Formula, Symmetry, Method, Enthalpy of formation [eV atom⁻¹]
monoclinic Ga2TiS5, "P21/m, No. 11", r²SCAN+rVV10, -1.0